Calculated properties

As1 Cl1 Ti1 [P3m1] / r2SCAN+rVV10 (remark: without LO-TO splitting) / highest phonon wavenumber at q = 0 (without LO–TO splitting): 328 cm⁻¹
YBr [P-3m1], La substituting for Y, 5.56% La / r2SCAN+D3(BJ) (remark: doubtful: the cells may differ in a second way, such as a distortion that only some of them made, so their differences needn't come from the stated change) / unit-cell edge length a: 3.778 Å / mean dopant–neighbour distance over the 3 closest atoms: 3.082 Å / change in cell volume per atom: 1.104 %
HfTiH4 [R-3m], Zr substituting for Hf, 25% Zr / WC / DOS near EF (about ±0.4 eV): 0.396 states/eV per atom
α-Ti [P63/mmc], (11-20) surface, 10.3 Å film / GGA-PBE (remark: doubtful) / DOS near EF (about ±0.2 eV): 1.169 states/eV per atom
B4 La1 W1 [Cmmm] / r²SCAN / mass per unit volume: 8.729 g cm⁻³ / average nearest-neighbor distance: 2.064 Å / unit-cell edge length a: 7.619 Å / b-axis length: 9.757 Å / unit-cell parameter c: 3.746 Å / average distance from La to its 18 nearest neighbors: 2.946 Å
tetragonal lead tungstate(001), 8.7 Å slab / LDA / average nearest-neighbor distance: 1.906 Å / film thickness (nucleus to nucleus): 7.556 Å / shortest interatomic contact: 1.756 Å
Mg1 O2 Pb1 [P4mm], 2D form, 4-layer / rev-vdW-DF2 / cleaving energy: 0.20 J/m2
ordered Hf0.5Zr0.5S1.5Se0.5, 2D form / GGA-PBE / electron affinity χ: 5.14 eV